With DFT (PBE), we obtain for Hf3TaC4 (space group R-3m, #166) a density of 13.04 g/cm³, a mean distance to the nearest neighbour of 2.287 Å, a lattice constant a of 3.251 Å, a lattice constant c of 31.91 Å and a mean distance from the Hf site to its 6 nearest neighbours of 2.314 Å.
With GFN1-xTB (tight binding), we obtain for Mo2S3Se (space group P3m1, #156) (remark: doubtful: it relaxed to a cell whose proportions differ from the given one's by over 8%) a volume of 18 Å³ per atom.
With r2SCAN meta-GGA, we obtain for In4BP5 (space group Cm, #8) (+2% equibiaxial strain in (001)) an electron effective mass of 0.30 electron masses.
Calculations on GdPt4In (space group F-43m, #216) (+0.75% equibiaxial strain in (001)) with rSCAN yield a magnetic moment of 1.2 μB per atom.